With r²SCAN+rVV10, we obtain for Pd3Hg5Te (space group Ima2) a formation energy per atom of -0.20 eV/atom. Calculations on Mg2Cd4Ge3 (space group Immm) with r²SCAN+rVV10 yield a formation energy per atom of -0.05 eV/atom. Calculations on FeO4Zr (space group #13) with r²SCAN+U yield a formation energy per atom of -2.51 eV/atom. With r²SCAN+U, we obtain for Ga2MoO6 (space group #136) a formation energy per atom of -1.99 eV/atom. With r²SCAN+rVV10, we obtain for SiAs2Se5 (space group P-1) a formation energy per atom of -0.23 eV/atom. With LDA, we obtain for vanadium diselenide (VSe2) (space group #164) a formation energy per atom of -0.73 eV/atom. Calculations on IrMoNiSi2 (space group #11) with r²SCAN yield a formation energy per atom of -0.53 eV/atom. Calculations on Be2C2Ta (space group #164) with r²SCAN yield a formation energy per atom of -0.39 eV/atom. With r²SCAN+rVV10, we obtain for AlO2Sn (space group #14) a formation energy per atom of -2.28 eV/atom. With r²SCAN, we obtain for CuO4Rb2V (space group #14) a formation energy per atom of -2.04 eV/atom. Calculations on Co2Ga3 (space group #139) with LDA yield a formation energy per atom of -0.22 eV/atom. With r²SCAN+rVV10, we obtain for Y2Zn2Se5 (space group Cm) a formation energy per atom of -1.57 eV/atom. With r²SCAN+rVV10, we obtain for In3ScSe6 (space group #166) a formation energy per atom of -0.88 eV/atom. Calculations on Cu4MoO5 (space group #79) with r²SCAN yield a formation energy per atom of -1.10 eV/atom. Calculations on ordered AgGa0.5Al0.5O2 (space group #60) with r²SCAN yield a formation energy per atom of -1.80 eV/atom. Calculations on CaCoMgS4Sn (space group #156) with r²SCAN yield a formation energy per atom of -1.22 eV/atom. Calculations on Nb2PdSn2 (space group #62) with r²SCAN yield a formation energy per atom of -0.22 eV/atom. With r²SCAN+U, we obtain for CoO6Rh3 (space group #164) a formation energy per atom of -1.07 eV/atom. Calculations on orthorhombic magnesium tin nitride with HSEsol yield a formation energy per atom of -0.45 eV/atom. With r²SCAN+rVV10, we obtain for Sn2Sb2O5 (space group P21/c) a formation energy per atom of -1.49 eV/atom. Calculations on NaCdP (space group P4/nmm) with r²SCAN yield a formation energy per atom of -0.42 eV/atom. Calculations on GaHf2Sb3 (space group #115) with r²SCAN yield a formation energy per atom of -0.51 eV/atom. Calculations on O5Ru2Zr (space group #15) with r²SCAN yield a formation energy per atom of -1.90 eV/atom. With r²SCAN, we obtain for Ca3Cu4Ti3 (space group #38) a formation energy per atom of -0.03 eV/atom. With r²SCAN, we obtain for Ca3Se5Si (space group #160) a formation energy per atom of -1.63 eV/atom. With r²SCAN, we obtain for CuMoO3 (space group #2) a formation energy per atom of -1.57 eV/atom. Calculations on rock-salt zinc oxide (space group #225) with r²SCAN yield a formation energy per atom of -1.53 eV/atom. Measurements on ZnO (wurtzite, P63mc) find a formation enthalpy of -83.17 kcal/mol. Calculations on AlSi3N5 (space group Pm) (no spin) with r²SCAN yield a formation energy per atom of -1.29 eV/atom. With r²SCAN+rVV10, we obtain for CoMg2Se3 (space group #25) a formation energy per atom of -1.05 eV/atom. Calculations on BiGaS5Ti (space group #2) with r²SCAN+rVV10 yield a formation energy per atom of -0.91 eV/atom. Calculations on ordered In0.6Al0.4N (space group #36) with r²SCAN yield a formation energy per atom of -0.69 eV/atom. Calculations on Ni2SiTe4 (space group C2/m) with r²SCAN+rVV10 yield a formation energy per atom of -0.18 eV/atom.